Calculated properties

According to r²SCAN+rVV10, Ba+W co-substituted ZrO2 with the tetragonal P42/nmc structure (cation-site fractions: 3.12% Ba, 3.12% W) (stress-free, one quasi-random Zr30BaWO64 cell) (remark: this method missed its lab check) has a ΔE vs. Pca2_1 of 8.3 meV per formula unit.

At the DD-RSH-CAM level, the Cr_i defect in ordered inverse spinel dizinc stannate [P4_122] (remark: this charge state isn't settled) shows a nearest-neighbour Cr–O distance, charge state +4 of 1.70 Å and a nearest-neighbour Cr–O distance, charge state +3 of 1.90 Å.

According to r2SCAN meta-GGA, an O atom (bonded to 3 Ga; 2.79 Å from the defect) at an O vacancy (charge 0; the missing O was bonded to 3 Ga; nearest metals Ga at 1.5 Å, Ga at 1.6 Å, Ga at 2.6 Å, In at 3.1 Å and Ga at 3.4 Å) in amorphous oxide of In and Ga in the atomic ratio 1:2 (remark: not checked against measurements; a learned potential made the glass; with the core hole its sign may differ) has an initial-state O 1s core-level binding energy shift relative to the O average in the defect-free film of 0.03 eV and an O 1s BE shift (initial state only, same atom, defective minus pristine) of -0.24 eV.

According to GGA-PBEsol, interstitial C at the Σ5 (310)[001] symmetric tilt grain boundary in θ-CuAl2 (1.1 solute atoms per nm²) (remark: not checked against measurements; may include another fault beside the boundary) has a minimum E_seg with respect to an equivalent bulk CuAl2 site (negative if bound) of -0.28 eV.

According to r²SCAN on HSE06 geometries, the Tc_Ge defect in rutile germanium(IV) oxide (charge +2, spin 1/2, about D2h symmetry, nucleus: Tc with 6 O at 1.88 Å, part of the defect and with the most spin) (remark: transition-metal guests' couplings missed their lab check; the orbital term is left out, and may be large) has an isotropic ⁹⁹Tc hyperfine coupling a of -247 MHz and a technetium-99 anisotropic hyperfine coupling b (A∥ = a + 2b) of -121 MHz.

At the PBEsol ΔSCF on r²SCAN+rVV10 geometries level, a surface Co atom (bonded to 9 Co, and to S of the adsorbate; 0.1 Å above the adsorbate-free surface's top heavy atom; one of 2 alike) beside intact adsorbed H2S on uncovered (0001) face of cobalt (coverage 1.19 per nm²) (remark: its calibration, in a metal, may not carry over; at best metastable, as a reacted form is lower; about the mean of a spin-split line) shows a Co 2p3/2 binding energy (referenced to the Fermi level, calibrated to one measured line) of 778.21 eV.

According to HSE06 hybrid DFT, a nearest-neighbor Al_Hf–Ta_Hf pair in hafnium(IV) oxide (HfO2) [Pca2_1] (charge -1, spin 1/2, about C1 symmetry, nucleus: O with 1 Al at 2.04 Å, 2 Hf at 2.15 to 2.28 Å and 1 Ta at 2.26 Å, 2.26 Å from the atom with the most spin) (remark: the electron may be partly the host's own) has a ¹⁷O A_iso of -0.51 MHz, a ¹⁷O anisotropic HFCC A_aniso (A∥ = A_iso + 2A_aniso) of -4.05 MHz, a quadrupolar coupling constant χ of oxygen-17 of -1.34 MHz, an asymmetry parameter η of 0.29, a Voronoi spin population of the atom of 0.036 electrons and a local p-channel spin population (PAW-sphere projection) of 0.010 electrons.

At the LAK on r²SCAN geometries level, an In atom (with a share of the trapped electrons; neighbours O at 2.05, 2.06 and 2.19 Å; nearest metal In at 2.82 Å; 2.88 Å from the defect) at an O vacancy holding one H (charge -1; as H on metal; the missing O was bonded to 3 In; nearest metals In at 1.7 Å, In at 2.0 Å, In at 2.3 Å, In at 2.9 Å and Zn at 3.4 Å) in amorphous oxide of In and Zn in the atomic ratio 5:1 (remark: such values missed their lab check, which had only other elements; a learned potential made the glass; the structure isn't a minimum in HSE06; it may ionize in a larger cell; metals trap two of the electrons, and in HSE06 such forms are almost never as stable as charge +1; the sign means little, as η is near 1) shows a nuclear quadrupole interaction constant C_Q(¹¹⁵In) of 304 MHz and an electric field gradient asymmetry parameter of 0.99.

According to r²SCAN+rVV10 on r²SCAN geometries, an extra Co atom in amorphous MgAl2O4 (charge 0, mean over cells) (remark: not checked against measurements; a learned potential made the glass; charge or spin leaves the guest in some cells) has an activation barrier for moving 10 Å from the ground-state site of 2.21 eV.

At the PBE0-D3(BJ)//ωB97X-D3(BJ) level, the reactant complex of the gas-phase abstraction Al(CH3CH(CH3)O)(CH3)2 + NH2 → Al(CH3CH(CH2)O)(CH3)2 + NH3 (doublet) (remark: not checked against measurements) shows a H(298 K) − ΣH(free reactants, 298 K) of -121.4 kJ mol⁻¹.

At the rev-vdW-DF2 level, the reaction cyclo[C(O)CHCH2CHCHCHCHCH]* → cyclo[CCHCH2CHCHCHCHCH]* + O* on Rh(100) (remark: not checked against measurements) shows a reaction energy at infinite separation of the adsorbed species of 0.44 eV.

According to PBEsol at r²SCAN's lattice, a nearest-neighbor Mg_Zr–Si_Zr pair in monoclinic zirconium(IV) oxide [P2_1/c] (charge -2, C1 symmetry, local vibrational mode: the 3rd highest of 3, mainly a stretch of O-Si) (remark: its lab check passed, but had no case like this; the structure may be metastable in r2SCAN) has a harmonic vibrational frequency of 844 1/cm.

According to r2SCAN meta-GGA, Ag at the Rh/TiN coincidence phase boundary with (111) planes facing each other and Ti-terminated TiN (substituting on the most compressed Rh site, one solute atom per 1.00 nm², matched at 16:13 surface cells, rotated by 13.9°, TiN strained by -0.4% and -0.4%) (remark: not checked against measurements; an idealized interface, with no sites tried inside the TiN) has a segregation energy relative to a substitutional site in bulk Rh (negative = favorable segregation) of -0.18 eV.

At the DD-RSH-CAM level, the Pd_Hf defect in hafnium zirconate (HfZrO4) [Cmmm] (remark: a charge may not be stable) shows a spectral width of the emission at T = 300 K (e⁻ capture, initial q = -1) of 0.84 eV.

At the r2SCAN meta-GGA level, a free-standing 0.94 nm diameter [100] nanowire of Cu3Al [Pmmn] (with the a axis shorter than b, 24 atoms per repeat, as Al6Cu18, 300 K, current along the wire, by projection on atomic spheres) shows a ballistic conductance fraction at undercoordinated sites of 77.0 %.

According to harmonic transition-state theory on rev-vdW-DF2, the reaction Ru(Cp)* → Ru(cyclo[CCHCHCHCH])* + H* on Al/Ru-terminated RuAl(110) (remark: this method missed its lab check on barriers; an adsorbate's ring lies on the surface, and has nearly left its metal) has a 300 °C reverse rate constant per site at unit coverages, log10(k/s⁻¹) of 3.8.